Computed values

| crystal | space group | system | theory | remark | lattice thermal conductivity at 300 K with defect scattering from the mass difference only [W/(m K)] |
|---|---|---|---|---|---|
| 4H-silicon carbide | P63mc, #186 | Li on the C site, 4H polytype, quasi-cubic (k) C site, charge -1, Li relaxed off the site, like an interstitial beside a vacancy, no free-carrier scattering, 1e20 defects/cm³, averaged over directions | HSE06 (partly with r2SCAN force constants) + T-matrix and Boltzmann transport | the same calculation in r2SCAN missed its lab check on dopants that give free carriers; from a small supercell, whose images affect the defect strongly | 465 |